Computed values

According to one-shot HSE06 on r2SCAN+rVV10 orbitals and geometries, a free-standing (101) slab of tetragonal (P42/nmc) Hf0.5Zr0.5O2 with 6 cation layers (indexed on a 3.6 × 3.6 × 5.2 Å cell, Hf and Zr in alternate planes, bare, doped with 2 Sm for Hf and 1 O vacancy per 45 Å² cell, dopants in the second cation layer) (remark: not checked against measurements; the k-mesh can miss a band edge; 4f levels left out) has an ionisation energy (face near the dopants) of 6.63 eV, an ionisation energy (far face) of 7.89 eV, an electron affinity (face near the dopants) of 1.56 eV, an electron affinity (far face) of 2.82 eV and a calculated band gap (counting any surface states) of 5.07 eV.